Task: estimate the hybrid DFT (HSE06) result for a Si vacancy with added 4 H near the interface of SiO2 on the polar faces of 4H-SiC (distance from interface 1 3.2 Å, within 4H-SiC, (0001) Si-face in contact with SiO2) (remark: one site in one model; the defect moves or rebonds away from this site; not checked against measurements).
Answer: binding energy against dissociation into 4 free H atoms (positive = bound), with charge 0 conserved 16.24 eV, binding energy (positive if bound) relative to 4 free H atoms (Fermi level at the VBM of 4H-SiC) 12.79 eV and binding energy (positive if bound) relative to 4 free H atoms (Fermi level at mid-gap of 4H-SiC) 15.51 eV